At the PBE0-D3(BJ)//ωB97X-D3(BJ) level, the entrance-channel complex of the gas-phase MoO(OH)3Cl + H2O → MoO(OH)4 + HCl protolysis (singlet state) (remark: not checked against measurements) shows an enthalpy at 298 K relative to the separated reactants of -43.8 kJ/mol.
According to RPBE//rev-vdW-DF2, the elementary step CCHC* → CHC* + C* over Rh(211) in the presence of 19.7 preadsorbed O* per nm² (lateral cell area: 1.07 nm²) (remark: not checked against measurements; the surface itself rearranges; the layer rearranges into a higher form than its reference, and a lower one may exist; an adsorbed state may be short-lived; may include a further rebuilding of the surface) has a reaction energy (each species adsorbed separately) of 0.33 eV.
According to r2SCAN ΔSCF, an O atom (neighbours Zn at 1.88 Å (which has 4 O), Zn at 1.93 Å (4 O), Zn at 2.11 Å (4 O), In at 2.13 Å (3 O); 2.5 Å from the defect) at an O vacancy (charge 0; the missing O was bonded to 2 In and 2 Zn; nearest metals In at 1.9 Å, In at 1.9 Å, Zn at 2.2 Å, Zn at 2.3 Å and Ga at 3.4 Å) in a-InGaZnO4 (cooling rate 3 K/ps) (remark: not checked against measurements; a learned potential made the glass) has a core-level O 1s binding-energy shift (relative to its element's mean in the defect-free film) of 0.08 eV.
According to DD-r2SCAN, a Ni-on-Ga substitution in zinc-blende GaP (net spin moment: 2 μB for charge -1, 1 μB for charge -2) (remark: such values missed their lab check) has a vertical emission energy if radiative (electron capture at charge -1) of 0.48 eV, a vertical photoionization energy (electron release from charge -2) of 0.82 eV, a vertical emission energy if radiative (hole capture at charge -2) of 1.53 eV and a vertical photoionization energy (hole release from charge -1) of 1.88 eV.
According to PBEsol on r2SCAN geometries, In-for-Zr substitution in amorphous ZrB2 (averaged over sites) (remark: not checked against measurements; a learned potential made the glass; some hops end in hardly any well; only 2 sites gave a value; sites were chosen for an easy hop of the host's atom) has a barrier to hop into a neighbouring Zr vacancy of 0.46 eV and an activation energy of the vacancy hop relative to Zr's own (barrier difference less binding) of -1.29 eV.
According to DFT-r2SCAN, scandium-doped HfO2 in the polar Pca2_1 phase, Sc on 12.5% of cation sites with compensating V_O on 3.12% of O sites ((111) layer under equibiaxial strain of 0%, one Hf28Sc4O62 special quasi-random cell, domain-wall-free polarization reversal through the tetragonal phase) (remark: the same calculation in r2SCAN+rVV10 missed its lab check; the tetragonal structure is distorted; real films switch at far lower fields) has an intrinsic coercive field from the path's steepest slope (forward) of 17.7 MV/cm and an intrinsic coercive field from the path's steepest slope (backward) of 9.3 MV/cm.
At the DFT-r2SCAN level, Ti2N [P4_2/mnm] (anti-rutile-type structure, in tension along [100], other stresses relaxed) shows a stiffness of the softest long-wavelength acoustic wave (at 22.5% tensile strain) of 27.8 GPa.
At the DFT-r2SCAN level, Ni migration by the interstitial mechanism in Ta5N6 [P63/mcm] (remark: not checked against measurements; the ideal crystal is unstable in this method; may be a little too low, as the path may rely on the cell's periodic images) shows a migration barrier (within the (001) plane) of 3.17 eV, a upper bound on the migration barrier (in all three dimensions) of 6.73 eV and a solution energy at the highest saddle (against bulk Ni) of 5.74 eV.
According to DFT-r2SCAN, a Cd-on-Ni substitution in Ni3Si [Pm-3m] has a Bader charge of Cd of 0.16 e, a magnetic moment of Cd of 0 μB, a relaxation volume of 9.8 Å³, a shortest Cd-Ni distance of 2.51 Å and a shortest Cd-Si distance of 2.64 Å.
At the ωB97X-D3(BJ) level, the transition state of the gas-phase protolysis SiCl(CH3)2(N(CH3)2) + HCl → SiCl2(CH3)(N(CH3)2) + CH4 (on the singlet potential energy surface) shows a Si-C distance (breaking bond) of 2.20 Å, a Si-C Mayer bond order (breaking bond) of 0.57, a H-Cl distance (breaking bond) of 1.80 Å, a H-Cl Mayer bond order (breaking bond) of 0.30, a Si-Cl distance (forming bond) of 2.74 Å and a Si-Cl Mayer bond order (forming bond) of 0.40.
At the PW6B95-D3(BJ)//ωB97X-D3(BJ) level, the protolytic elimination of HCl from InH2Cl + H2 to form InH3 in the gas phase (remark: the same calculation in ωB97M-V missed its lab check on activation energies) shows an activation enthalpy at 298 K (from separated reactants, singlet path) of 119.8 kJ/mol.
At the DD-RSH-CAM level, K in an interstitial position in cubic Sc2O3 (remark: the carriers may be the host's own; a lower state may be missing; this method missed its lab check on levels) shows an emission width at 300 K (hole capture at charge 0) of 0.73 eV.